Calculated properties

We ran rev-vdW-DF2 on the band of the bend of OH bonded to Hf and Si (one mode per cell) at the reacting site after the step O-H* + HfCl4 → O-HfCl3* + HCl on α-quartz SiO2(0001) slab with geminal silanols at 9.7 per nm² (lateral cell size 1.4 nm²) (remark: not checked against measurements; the product may have lower forms) and found that its infrared intensity I⊥ (per cell, field perpendicular to the surface plane) is 43 km/mol.